Simulation summary

Formula, Space group, Method, Result
Zn2CoO4, Imma, PBE, V/N 10.4 Å³ per atom
FeBr2·2H2O, C2/m, r²SCAN+U+rVV10, net spin moment 0.00 Bohr magnetons per atom
RaRu2O6, P-31m, r²SCAN, net spin moment 0.00 Bohr magnetons per atom
Sr4NiRe2O12, R-3m, r²SCAN+U, calculated VBM–CBM gap 2.26 eV